DFT results

LaCu4In (space group F-43m) (+2% biaxial strain in the (001) plane, other dimensions held) was studied in r²SCAN+D3(BJ), where its strain-induced change in total energy equals 8.965 meV atom⁻¹ and its avg. in-plane stress (+ = tension) equals 4.199 GPa.
Li2O (space group P42/mnm, tetragonal) (started as Pnnm) was studied in GGA-PBEsol, where its density ρ equals 1.760 g/cm^3, its mean nearest-neighbour (NN) spacing equals 1.890 Å, its length of lattice vector a equals 4.288 Å, its lattice constant c equals 3.065 Å and its shortest interatomic distance involving Li equals 1.890 Å. In experiments on Li2O (CaF2 type, Fm-3m), the density is 2.013 g/cm³.
CaAu3B (space group P-6m2, hexagonal) was studied in vdW-DF-C09, where its formation energy per atom equals -0.06 eV per atom.
Ga3AlP2Sb2 (space group P3m1, trigonal) was studied in MACE-MPA-0 (machine-learned potential) (remark: without LO-TO splitting), where its highest-frequency Γ mode without LO–TO splitting equals 386 cm-1.
Rh2AgZn3 (space group Cmmm, orthorhombic) was studied in optB86b-vdW, where its theoretical band gap equals 0.00 eV.
In3Ga3Al2N8 (space group R3m, rhombohedral) was studied in r²SCAN (remark: without LO-TO splitting), where its highest-frequency Γ mode without LO–TO splitting equals 821 cm-1.
Within LDA, SrCu4P2 (space group R-3m, rhombohedral) (remark: doubtful: it includes the strain energy of another functional's geometry) is found to have a formation energy per atom of -0.43 eV per atom.
Within PET-OMAD-S (machine-learned potential), Ba2TiTaO6 (space group P4/mmm, tetragonal) is found to have a compression modulus of 173 GPa.